DFT results

Q: What does HSE06@PBE give for the (110) face of cristobalite-like germanium diselenide (#122) (8.2 Å film)?
A: The calculated lowest direct bandgap is 2.400 eV.
As measured, bulk GeSe2 (P21/c) has a band gap of 2.5 eV (crystalline).

Task: estimate the DFT-PBEsol result for the (010) surface of Ge2Sc2Se2Te3 (Cm) (11.4 Å film).
Answer: calculated lowest direct bandgap 0.770 eV

Task: estimate the DFT-PBEsol result for an isolated sheet of Mo4SSe7 (#8) (2 layers).
Answer: calculated lowest direct bandgap 1.268 eV

Task: estimate the DFT (r2SCAN) result for the (10-10) face of 4H-silicon carbide (#186) (10.7 Å film, hydrogen-capped).
Answer: calculated lowest direct bandgap 2.964 eV
Measurements on bulk SiC (cubic, F-43m) find a smallest direct gap of 6.0 eV (300 K).

Q: What does GLLB-SC give for a sheet of YInSSe2 (R3m) (3 layers)?
A: The calculated lowest direct bandgap is 1.329 eV.

Q: What does DFT-PBEsol give for the (010) face of In2GaAl3P3As3 (#8) (12.1 Å film)?
A: The calculated lowest direct bandgap is 1.403 eV.

Task: estimate the HSEsol result for the magnesium cadmium zinc sulfide Mg2CdZn2S5 (#160).
Answer: calculated lowest direct bandgap 2.810 eV

Q: What does HSE06@PBE give for the (001) face of KSbSe2 (#13) (6.3 Å film)?
A: The calculated lowest direct bandgap is 1.719 eV.

Q: What does PBEsol+D3(BJ) give for zinc-blende GaSb (F-43m) (remark: doubtful: the gap is so narrow that the bands may be crossed or inverted)?
A: The calculated lowest direct bandgap is 0.021 eV.
As measured, it has a band gap of 0.7 eV (ZnS type, 298 K).

Task: estimate the hybrid DFT (HSE06) result for scandium(III) telluride (#166).
Answer: calculated lowest direct bandgap 1.786 eV

Task: estimate the GLLB-SC result for the (10-10) surface of wurtzite ZnO (P63mc) (5.6 Å film).
Answer: calculated lowest direct bandgap 3.065 eV
Experimentally, bulk ZnO (wurtzite, P63mc) has a band gap of 3.37 eV (bulk).

Task: estimate the DFT-PBE result for a film, in (110) orientation, of silver thiogallate (about 8 Å thick (on the ordered crystal's own axes), with O for the outermost S).
Answer: calculated lowest direct bandgap 1.256 eV